compound, space group, theory, remark, mixing enthalpy with respect to C2/m Ta₂S₅ and C2/m Ta₂Se₅ [meV atom⁻¹]
Ta₂Se₃S₂, "C2/m, No. 12", SCAN, doubtful: it includes the strain energy of another functional's geometry, -15.29